Computed values

Zr5Co2Rh (space group I4/mcm) was studied in DFT (r2SCAN), where its σ_abs/V for a small spherical nanoparticle in water at λ = 400–700 nm equals 13 μm²/μm³ and its σ_abs/V for a small spherical nanoparticle in water at λ = 700–1350 nm equals 4.0 μm²/μm³.

Within DFT (r2SCAN), Mn5B3 (space group I4/mcm) is found to have a σ_abs/V for a small spherical nanoparticle in water at λ = 400–700 nm of 13 μm²/μm³ and a σ_abs/V for a small spherical nanoparticle in water at λ = 700–1350 nm of 4.0 μm²/μm³.

K2SrZnBi2 (space group Pmc21) was studied in r2SCAN+rVV10, where its σ_abs/V for a small spherical nanoparticle in water at λ = 400–700 nm equals 11 μm²/μm³ and its σ_abs/V for a small spherical nanoparticle in water at λ = 700–1350 nm equals 1.9 μm²/μm³.

Ni2Rh2AsP (space group P4mm) was studied in DFT (r2SCAN), where its σ_abs/V for a small spherical nanoparticle in water at λ = 400–700 nm equals 12 μm²/μm³ and its σ_abs/V for a small spherical nanoparticle in water at λ = 700–1350 nm equals 3.7 μm²/μm³.

Nb2PtN (space group Cmcm) was studied in DFT (r2SCAN), where its σ_abs/V for a small spherical nanoparticle in water at λ = 400–700 nm equals 10 μm²/μm³ and its σ_abs/V for a small spherical nanoparticle in water at λ = 700–1350 nm equals 3.5 μm²/μm³.

Within DFT (r2SCAN), Ti3Ru4Sn (space group Pmmm) is found to have a σ_abs/V for a small spherical nanoparticle in water at λ = 400–700 nm of 6.7 μm²/μm³ and a σ_abs/V for a small spherical nanoparticle in water at λ = 700–1350 nm of 2.0 μm²/μm³.

Ca6Au5Bi (space group Cmmm) was studied in DFT (r2SCAN), where its σ_abs/V for a small spherical nanoparticle in water at λ = 400–700 nm equals 34 μm²/μm³ and its σ_abs/V for a small spherical nanoparticle in water at λ = 700–1350 nm equals 5.8 μm²/μm³.

Within DFT (r2SCAN), CuAgAl (space group C2/m) is found to have a σ_abs/V for a small spherical nanoparticle in water at λ = 400–700 nm of 15 μm²/μm³ and a σ_abs/V for a small spherical nanoparticle in water at λ = 700–1350 nm of 4.9 μm²/μm³.

Within DFT (r2SCAN), HfTaN2 (space group Pbcm) is found to have a σ_abs/V for a small spherical nanoparticle in water at λ = 400–700 nm of 15 μm²/μm³ and a σ_abs/V for a small spherical nanoparticle in water at λ = 700–1350 nm of 8.0 μm²/μm³.

ScMg2Zn6 (space group P6/mmm) was studied in DFT (r2SCAN), where its σ_abs/V for a small spherical nanoparticle in water at λ = 400–700 nm equals 14 μm²/μm³ and its σ_abs/V for a small spherical nanoparticle in water at λ = 700–1350 nm equals 2.6 μm²/μm³.

NbRhIrGa (space group I-4m2) was studied in DFT (r2SCAN), where its σ_abs/V for a small spherical nanoparticle in water at λ = 400–700 nm equals 7.4 μm²/μm³ and its σ_abs/V for a small spherical nanoparticle in water at λ = 700–1350 nm equals 3.4 μm²/μm³.

Within r2SCAN+rVV10, CsPdSe (space group C2/m) is found to have a σ_abs/V for a small spherical nanoparticle in water at λ = 400–700 nm of 11 μm²/μm³ and a σ_abs/V for a small spherical nanoparticle in water at λ = 700–1350 nm of 9.5 μm²/μm³.

Within DFT (r2SCAN), SrMg11Al (space group C2/m) is found to have a σ_abs/V for a small spherical nanoparticle in water at λ = 400–700 nm of 8.5 μm²/μm³ and a σ_abs/V for a small spherical nanoparticle in water at λ = 700–1350 nm of 2.2 μm²/μm³.

Sc3RhO (space group Cmcm) was studied in DFT (r2SCAN), where its σ_abs/V for a small spherical nanoparticle in water at λ = 400–700 nm equals 20 μm²/μm³ and its σ_abs/V for a small spherical nanoparticle in water at λ = 700–1350 nm equals 6.2 μm²/μm³.

Within DFT (r2SCAN), Ag3Zn6Ga2 (space group C2/m) is found to have a σ_abs/V for a small spherical nanoparticle in water at λ = 400–700 nm of 6.7 μm²/μm³ and a σ_abs/V for a small spherical nanoparticle in water at λ = 700–1350 nm of 1.8 μm²/μm³.

Sr4Ag3Al (space group Pmm2) was studied in DFT (r2SCAN), where its σ_abs/V for a small spherical nanoparticle in water at λ = 400–700 nm equals 44 μm²/μm³ and its σ_abs/V for a small spherical nanoparticle in water at λ = 700–1350 nm equals 6.8 μm²/μm³.

Within DFT (r2SCAN), CaIr6Ge3Si (space group P-6m2) is found to have a σ_abs/V for a small spherical nanoparticle in water at λ = 400–700 nm of 13 μm²/μm³ and a σ_abs/V for a small spherical nanoparticle in water at λ = 700–1350 nm of 4.7 μm²/μm³.

Within DFT (r2SCAN), TaVW4 (space group P4/mmm) is found to have a σ_abs/V for a small spherical nanoparticle in water at λ = 400–700 nm of 11 μm²/μm³ and a σ_abs/V for a small spherical nanoparticle in water at λ = 700–1350 nm of 4.3 μm²/μm³.

Y3Zn2In4 (space group C2/m) was studied in DFT (r2SCAN), where its σ_abs/V for a small spherical nanoparticle in water at λ = 400–700 nm equals 14 μm²/μm³ and its σ_abs/V for a small spherical nanoparticle in water at λ = 700–1350 nm equals 6.1 μm²/μm³.

Within DFT (r2SCAN), PdAg2Zn4 (space group P2/m) is found to have a σ_abs/V for a small spherical nanoparticle in water at λ = 400–700 nm of 18 μm²/μm³ and a σ_abs/V for a small spherical nanoparticle in water at λ = 700–1350 nm of 2.0 μm²/μm³.

FeIrCuGa (space group F-43m) was studied in DFT (r2SCAN), where its σ_abs/V for a small spherical nanoparticle in water at λ = 400–700 nm equals 14 μm²/μm³ and its σ_abs/V for a small spherical nanoparticle in water at λ = 700–1350 nm equals 6.3 μm²/μm³.

Y5IrPd2 (space group Pbam) was studied in DFT (r2SCAN), where its σ_abs/V for a small spherical nanoparticle in water at λ = 400–700 nm equals 21 μm²/μm³ and its σ_abs/V for a small spherical nanoparticle in water at λ = 700–1350 nm equals 5.9 μm²/μm³.

Within DFT (r2SCAN), HfRu2Al10 (space group Cmcm) is found to have a σ_abs/V for a small spherical nanoparticle in water at λ = 400–700 nm of 10 μm²/μm³ and a σ_abs/V for a small spherical nanoparticle in water at λ = 700–1350 nm of 4.0 μm²/μm³.

Mg4Pt7Si6 (space group Im-3m) was studied in DFT (r2SCAN), where its σ_abs/V for a small spherical nanoparticle in water at λ = 400–700 nm equals 10 μm²/μm³ and its σ_abs/V for a small spherical nanoparticle in water at λ = 700–1350 nm equals 2.1 μm²/μm³.